DFT results

Q: What does r2SCAN+U give for triclinic Gd2CuPo2O6(SO4)2 (space group P-1, #2)?
A: The electrons per atom (filled shells, Gd 5d) is 1.1, the band centre from the valence band top (filled shells, Gd 5d) is -3.56 eV, the electrons per atom (filled shells, Gd 4f) is 7.1, the band centre from the valence band top (filled shells, Gd 4f) is -2.97 eV, the electrons per atom (filled shells, Cu 3d) is 9.2 and the band centre from the valence band top (filled shells, Cu 3d) is -3.09 eV.

Task: estimate the r2SCAN meta-GGA result for orthorhombic TaNi2Rh (space group Amm2, #38).
Answer: electrons per atom (filled shells, Ta 5d) 3.9, band centre from the Fermi level (filled shells, Ta 5d) -3.59 eV, electrons per atom (filled shells, Ni 3d) 8.8, band centre from the Fermi level (filled shells, Ni 3d) -2.34 eV, electrons per atom (filled shells, Rh 4d) 8.3 and band centre from the Fermi level (filled shells, Rh 4d) -3.60 eV

Task: estimate the r2SCAN meta-GGA result for tetragonal Y2Co3AlGe4 (space group P-4m2, #115).
Answer: electrons per atom (filled shells, Y 4d) 2.2, band centre from the Fermi level (filled shells, Y 4d) -2.82 eV, electrons per atom (filled shells, Co 3d) 8.0, band centre from the Fermi level (filled shells, Co 3d) -1.64 eV, electrons per atom (filled shells, Al 3p) 2.2 and band centre from the Fermi level (filled shells, Al 3p) -4.55 eV

Q: What does r2SCAN meta-GGA give for orthorhombic PbSc2S4 (space group Pnma, #62)?
A: The electrons per atom (filled shells, Pb 6s) is 2.0, the band centre from the valence band top (filled shells, Pb 6s) is -6.74 eV, the electrons per atom (filled shells, Pb 6p) is 1.4, the electrons per atom (filled shells, Sc 3d) is 1.6, the electrons per atom (filled shells, S 3p) is 4.8 and the band centre from the valence band top (filled shells, S 3p) is -2.08 eV.